First-principles data

crystal & space group & method & result \\
\hline
Ca3SiO4Cl2 & P21/c & DFT (r2SCAN) & shortest Si–O distance 1.62 Å; shortest Ca–O distance 2.22 Å; shortest Ca–Cl distance 2.77 Å \\
Li4AgCl6 & Cc & DFT (r2SCAN) & average Bader volume of Li 3.7 Å^3; average Bader volume of Ag 17.0 Å^3; average Bader volume of Cl 33.5 Å^3 \\